Computed values

Calculations on an O atom (bonded to 2 In, 1 Ga and 1 Zn at 1.90 to 2.35 Å) in amorphous phase of InGaZnO₄ (270 K/ps quench) (defect-free, quenched sample 5) with LAK on r2SCAN geometries (remark: such values missed their lab check; a learned potential made the glass) yield a quadrupole coupling C_Q of ¹⁷O of 1.86 MHz.